| Compound | System | Theory | Remark | Smallest bond length between I of the adsorbate and Ni of the surface [Å] | Smallest bond length between Si of the adsorbate and Ni of the surface [Å] | Smallest bond length between H of the adsorbate and Ni of the surface [Å] | Maximum I–Si bond distance in the adsorbate [Å] | Maximum Si–H bond distance in the adsorbate [Å] |
|---|---|---|---|---|---|---|---|---|
| SiH₂I₂ adsorbed on Ni-terminated δ-Ni₂Si(100) (axes b < a < c) precovered with 2.9 PF₃ per nm² | surface cell area 1.05 nm² | rev-vdW-DF2 | the layer rearranges into a higher form than its reference, and a lower one may exist; a pose with a barely broken bond is lower; an adsorbate has partly split; an adsorbed state may be short-lived; it may split as it lands | 2.57 | 2.22 | 1.57 | 3.04 | 1.73 |